A C-for-N substitution neighboring a B-site vacancy (CN–VB) in h-boron nitride was studied in PBE0 (remark: C_N–v_B(+1) can rearrange into a lower defect; C_N–v_B can rearrange into a lower defect), where its (+1/-1) charge transition level above the VBM equals 3.11 eV.
Within r2SCAN+U, a random alloy of CaV0.75Rh0.25O3 [Pnma] is found to have a volume of 10.9 Å³ per atom.
An Al-for-Mg substitution (AlMg) in alpha-magnesium sulphate was studied in r2SCAN with HSE06 band edges (remark: further charges may be stable), where its zero-phonon line (ZPL) for hole capture at q = 0 equals 4.81 eV, its Franck-Condon shift d_FC for capture of a hole by a center of charge 0 equals 3.26 eV, its average vibrational quantum for hole capture by a center of charge 0 equals 66 meV, its lower bound on the Huang–Rhys factor S for hole capture in charge state 0 equals 49.8, its classical barrier for nonradiative hole capture in charge state 0 equals 0.18 eV and its E_em (radiative h⁺ capture, initial charge 0) equals 1.55 eV.
Al on Mg's site next to Sc on Mg's site in MgO [Fm-3m] was studied in r2SCAN, where its minimum energy found with respect to the nearest pair for charge +2 and defect–defect distance 4.21 Å equals -0.09 eV.